DFT results

Task: estimate the r2SCAN with HSE06 band edges result for lithium on the cadmium site (Li_Cd) in orthorhombic CdLi2SiS4 (Pmn2_1).
Answer: transition level above valence band (0/-1) 0.90 eV and transition level below conduction band (0/-1) 2.97 eV

Q: What does HSE06 hybrid DFT give for a silver-site vacancy (V_Ag) in monoclinic silver permanganate (P2_1/c)?
A: The transition level above valence band (0/-1) is 0.18 eV and the transition level below conduction band (0/-1) is 1.26 eV.